Task: estimate the DFT-PBEsol result for Nb on W's site at the 1/2⟨111⟩ edge dislocation in tungsten (Im-3m) (1/2⟨111⟩(110) slip system, dislocation line along ⟨112⟩, one defect every 7.7 Å along the dislocation) (remark: the same calculation in r2SCAN missed its lab check).
Answer: dislocation binding energy Eb (Eb > 0 means attraction) 0.43 eV

Q: What does HSE06 on r2SCAN geometries give for interstitial Si at the 90° Shockley partial in silicon (Fd-3m) (Burgers vector 1/6⟨112⟩, line along ⟨110⟩, glide plane (111), core structure: glide set, with the double-period reconstruction, one defect per 15.4 Å of line) (remark: the same calculation in r2SCAN missed its lab check)?
A: The defect–dislocation interaction energy at EF = Eg/2 above the VBM, attraction counted as positive, charge 0 at the core and +2 in bulk is 2.00 eV, the defect–dislocation binding energy for q = +1, positive for attraction is 2.08 eV, the defect–dislocation binding energy for q = 0, positive for attraction is 2.30 eV and the defect–dislocation binding energy for q = -1, positive for attraction is 2.47 eV.

Q: What does RPBE on PBEsol geometries give for Cr on Mo's site at the 1/2⟨111⟩ screw dislocation in Mo (Im-3m) (Burgers vector 1/2⟨111⟩, line along ⟨111⟩, one defect per 8.1 Å of line) (remark: the same calculation in r2SCAN missed its lab check in other metals)?
A: The dislocation binding energy Eb (Eb > 0 means attraction) is 0.09 eV.

Q: What does r2SCAN on PBEsol geometries give for interstitial O at the 1/2⟨110⟩ edge dislocation in Cu (Fm-3m) (Burgers vector 1/2⟨110⟩, line along ⟨112⟩, glide plane (111), one defect per 8.7 Å of line) (remark: this method missed its lab check)?
A: The dislocation binding energy Eb (Eb > 0 means attraction) is 0.60 eV.

Task: estimate the DFT-r2SCAN result for P on Si's site at the C core of the basal 30° Shockley partial in silicon carbide (P6₃mc) (4H polytype, Burgers vector 1/3⟨1-100⟩, line along ⟨11-20⟩, glide plane (0001), core structure: glide set, with its core atoms paired along the line, one defect per 12.3 Å of line) (remark: this method missed its lab check in Si).
Answer: defect–dislocation binding energy for q = +1, positive for attraction 0.31 eV

Q: What does DFT-r2SCAN give for Mn on Ga's site at the threading edge (a-type) dislocation in gallium nitride (P6₃mc) (Burgers vector 1/3⟨11-20⟩, line along [0001], glide plane (1-100), core structure: 5/7 ring, one defect per 10.4 Å of line) (remark: this method missed its lab check in Si)?
A: The defect–dislocation binding energy (>0 attractive), Fermi level 51% up the band gap, core charge +1, bulk charge -1 is 1.46 eV, the defect–dislocation binding energy for q = +1, positive for attraction is 1.66 eV, the defect–dislocation binding energy for q = 0, positive for attraction is 0.93 eV and the defect–dislocation binding energy for q = -1, positive for attraction is 0.89 eV.

Task: estimate the dielectric-dependent r2SCAN hybrid on r2SCAN geometries result for Ga on As's site at the As core of the 90° Shockley partial in GaAs (F-43m) (Burgers vector 1/6⟨112⟩, line along ⟨110⟩, glide plane (111), core structure: glide set, with the double-period reconstruction, one defect per 16.0 Å of line) (remark: the same calculation in r2SCAN missed its lab check in Si; includes the potential of a charged line, which depends on the cell).
Answer: defect–dislocation interaction energy at EF = Eg/2 above the VBM, attraction counted as positive, charge -2 at the core and -1 in bulk 1.92 eV

Task: estimate the DFT-PBEsol result for Sn on Al's site at the 1/2⟨110⟩ edge dislocation in Al (Fm-3m) (Burgers vector 1/2⟨110⟩, line along ⟨112⟩, glide plane (111), one defect per 9.8 Å of line) (remark: the same calculation in r2SCAN missed its lab check).
Answer: dislocation binding energy Eb (Eb > 0 means attraction) 0.44 eV

Q: What does DFT-PBEsol give for Os on Rh's site at the 1/2⟨110⟩ 60° dislocation in rhodium (Fm-3m) (1/2⟨110⟩(111) slip system, dislocation line along ⟨110⟩, one defect every 8.0 Å along the dislocation) (remark: the same calculation in r2SCAN missed its lab check in other metals; only the best place tried, as it's hardly bound or is repelled)?
A: The dislocation binding energy Eb (Eb > 0 means attraction) is 0.02 eV.

Task: estimate the RPBE result for Zn on Co's site at the prismatic ⟨a⟩ edge dislocation in cobalt (P6₃/mmc) (b = 1/3⟨11-20⟩, line direction [0001], slip plane (1-100), one defect per 8.2 Å of dislocation line) (remark: the same calculation in r2SCAN missed its lab check in other metals).
Answer: dislocation binding energy Eb (Eb > 0 means attraction) 0.51 eV